Calculated properties

formula, symmetry, system, theory, electron work function [eV]
Sc2Mn2GeSiC, Cm, "(20-1) surface, ending in Si over Mn", r2SCAN meta-GGA, 4.65
(10-1) Bi4As3S surface, "Pm, No. 6", "terminated by 2 As, with 2 Bi beneath", r²SCAN+rVV10, 4.00
(10-11) Pd6Te surface, "R-3m, No. 166", "Pd-terminated, with Pd, Pd and Pd beneath", r2SCAN meta-GGA, 4.77
(100) WTi3B4 surface, "Pm, No. 6", "TiB-terminated, with B beneath", r2SCAN meta-GGA, 3.80
(10-10) Al2Pd3Sr surface, "P6/mmm, No. 191", "SrPd-terminated, with Al beneath", r2SCAN meta-GGA, 3.25
(100) SnMnPd2 surface, "Fm-3m, No. 225", "terminated by half a plane of Pd, with MnSn beneath", r2SCAN meta-GGA, 4.41
(0001) Ni4ErB surface, "P6/mmm, No. 191", "terminated by 3 Ni, with ErB2 beneath", r2SCAN meta-GGA, 4.88
PdPtAgZn, P4mm, "(001) surface, ending in Ag over Pt", r2SCAN meta-GGA, 4.23
TbAg2In, Fm-3m, "(111) surface, ending in half a plane of In over Ag", r2SCAN meta-GGA, 4.40
(10-11) Rh3La surface, "R-3m, No. 166", "terminated by half a plane of La, with Rh beneath", r2SCAN meta-GGA, 2.85
(001) Pt3PdCa2Ge4 surface, "P-4m2, No. 115", "Ca-terminated, with Pt beneath", r2SCAN meta-GGA, 2.24
(100) Pt3RuSc4 surface, "P4/mmm, No. 123", "RuPt3-terminated, with 4 Sc beneath", r2SCAN meta-GGA, 4.72
Zr8Sn, I4/mmm, "(101) surface, ending in half a plane of Zr over Zr2Sn", r2SCAN meta-GGA, 3.65
(10-11) Zn5Dy surface, "P6/mmm, No. 191", "terminated by half a plane of Zn, with Zn and DyZn2 beneath", r2SCAN meta-GGA, 4.31
(10-11) GaMo2C MAX phase surface, "P63/mmc, No. 194", "Mo-terminated, with C beneath", r2SCAN meta-GGA, 3.85
(101) Al4ScY3 surface, "P4/mmm, No. 123", "Y-terminated, with Y beneath", r2SCAN meta-GGA, 3.23
(101) ZnCo2Y6 surface, "Immm, No. 71", "YCo-terminated, with 2 Y beneath", r2SCAN meta-GGA, 3.35
(10-11) Zr3CN2 surface, "P-3m1, No. 164", "terminated by half a plane of N, with Zr and N beneath", r2SCAN meta-GGA, 3.08
Rb4Au7Sn2, R-3m, "(10-11) surface, ending in half a plane of Au over RbAu", r2SCAN meta-GGA, 3.03
thallium molybdenum purple bronze (Mo6TlO17), -, "(10-11) slab, O-terminated, with O (out of 4 O), O, Mo, 3 O (out of 4 O), Mo, 2 O and Mo beneath", r2SCAN meta-GGA, 6.51
(110) filled skutterudite Fe4LaP12 surface, -, "P-terminated, with 2 P beneath", r2SCAN meta-GGA, 4.59
(001) Ba2SbTeSe5 surface, "Cmc21, No. 36", "terminated by half a plane of Se, with Te beneath", r²SCAN+rVV10, 4.89
(10-14) NiWP2 surface, "P63/mmc, No. 194", "P-terminated, with P and W2Ni2 beneath", r2SCAN meta-GGA, 5.00
(001) Rh2NdSi2 surface, "I4/mmm, No. 139", "Nd-terminated, with Si beneath", r2SCAN meta-GGA, 2.60